DFT results

crystal  system  method  remark  result
wurtzite GaN with Sc on 8.33% of the cation sites  (0001) film at -3% biaxial strain, one quasi-random Ga44Sc4N48 cell  LDA  not checked against measurements  electromechanical coupling kt² 0.7 %
surface reaction AlHI_ads → AlI_ads + H_ads on CoAl(110), Al/Co termination  -  optB88-vdW//rev-vdW-DF2  this method puts whole depositions too far uphill  reaction energy (each species adsorbed separately) -0.16 eV
*TiF2 + *H → *TiF + *HF on the mixed N/Ti-terminated TiN(100) surface  -  harmonic transition-state theory on r2SCAN+rVV10//rev-vdW-DF2  the same calculation in rev-vdW-DF2 missed its lab check on barriers; freeing the products takes more than this barrier; a reactant or product has no intact minimum  log10 of the forward rate constant in s⁻¹ (200 °C, per site at unit coverages) -17.5; log10 of the forward rate constant in s⁻¹ (300 °C, per site at unit coverages) -12.1; log10 of the forward rate constant in s⁻¹ (400 °C, per site at unit coverages) -8.3
F in place of O in the W(001)/Hf0.5Zr0.5O2 (orthorhombic)/W(001) heterostructure  d = 2.1 Å from the electrode's outermost plane, interface 1, 2 Hf + 1 W coordination, 7.5×10¹³ cm^-2  r²SCAN  one site in one model  number of Bader electrons that the electrode gains from the defect 0.29; length of the F atom's shortest bond, to Hf 2.17 Å; Bader charge of the F atom -0.83 e
amorphous multicomponent oxide with In, Ga and Zn cations in a mole ratio of 3:1:2  nearest metal to an H on metal at interstitial H (charge -1)  r2SCAN ΔSCF  not checked against measurements; a learned potential made the glass; without the cell's charged background, about 0.2 eV higher per unit of positive charge; some sites aren't minima in HSE06; some sites include a lasting rearrangement of the glass; most sites probably have a lower form  core-level Ga 2p binding-energy shift (relative to its element's mean in the defect-free film, mean over 4 sites where that is Ga) -0.08 eV; core-level Ga 2p binding-energy shift (relative to its element's mean in the defect-free film, lowest of 4 sites where that is Ga) -0.31 eV; core-level Ga 2p binding-energy shift (relative to its element's mean in the defect-free film, highest of 4 sites where that is Ga) 0.20 eV; core-level Zn 2p binding-energy shift (relative to its element's mean in the defect-free film, mean over 10 sites where that is Zn) 0.03 eV; core-level Zn 2p binding-energy shift (relative to its element's mean in the defect-free film, lowest of 10 sites where that is Zn) -0.36 eV; core-level Zn 2p binding-energy shift (relative to its element's mean in the defect-free film, highest of 10 sites where that is Zn) 0.53 eV
Ru(CH2CHCHCH2)(CO)2 + HCl → RuH(CH2CHCHCH2)Cl(CO)2 (gas phase, oxidative addition)  -  ωB97M-V//ωB97X-D3(BJ)  -  Eckart tunneling factor at the highest transition state (100 °C) 1; Eckart tunneling factor at the highest transition state (200 °C) 1; Eckart tunneling factor at the highest transition state (300 °C) 1; Eckart tunneling factor at the highest transition state (400 °C) 1
the hcp Ru(0001) / Al3-terminated C15 Al2Ca(111) junction  listed from the bottom up, matched at 4:1 surface cells, strained by up to 2.2%, close-packed rows parallel  RPBE  the same calculation in r2SCAN missed its lab check; an idealized interface  work of adhesion (between the lower Ru and the upper Al2Ca) 3.77 J/m²
lone copper adatom at a B step on Cu(111) whose edge has germanium in every second site  -  transition-state theory on r2SCAN+rVV10  this method missed its lab check on barriers; the added element's arrangement is assumed  rate per path of hopping along the step's foot (25 °C) 150000 s⁻¹; rate per path of hopping along the step's foot (100 °C) 4.3e+06 s⁻¹; rate per path of hopping along the step's foot (250 °C) 1.9e+08 s⁻¹; rate per path of hopping along the step's foot (400 °C) 1.6e+09 s⁻¹
gaseous Al(CH3)3  10 Pa in 100 Pa of N2  unimolecular rate theory on PBE0-D3(BJ)  the same calculation in ωB97M-V missed its lab check on main-group rates  log10 of an upper bound on the total one-step unimolecular decomposition rate in s⁻¹ (100 °C) -28.8; log10 of an upper bound on the total one-step unimolecular decomposition rate in s⁻¹ (200 °C) -19.0; log10 of an upper bound on the total one-step unimolecular decomposition rate in s⁻¹ (300 °C) -12.5; log10 of an upper bound on the total one-step unimolecular decomposition rate in s⁻¹ (400 °C) -8.1; temperature at which an upper bound on the total one-step unimolecular decomposition rate reaches 0.01 s⁻¹ 610 °C
TiNiSi-type LaPdSn  structure optimized with r2SCAN, axes chosen so that c > a > b  HSE06 + Boltzmann transport with a constant mean free path  the same calculation in r2SCAN missed its lab check  apparent carrier density from the size of the mean Hall coefficient at 295 K 2.35 ×10²² cm⁻³; Hall mobility at 295 K per nm of mean free path 1.26 cm²/(V s)
β-Si3N4  As substitutional on N, Wyckoff 6h site, 3 Si neighbours at 1.74 Å on average, chemical potentials of the pure elements  rev-vdW-DF2 with HSE06 band edges  not converged with the cell's size; not checked against measurements  formation energy with Fermi level in mid gap 5.96 eV; most stable charge with Fermi level in mid gap 0.00 e
polar o-Hf0.5Zr0.5O2 with 6.25% of the cations replaced by Mg and 3.12% of the O sites left vacant as compensation  (111) film, biaxial strain ε = +2%, one quasi-random cation arrangement in a Hf15Zr15Mg2O62 cell  r2SCAN+rVV10  -  density 7.749 g/cm³; effective polar phonon frequency 274 cm-1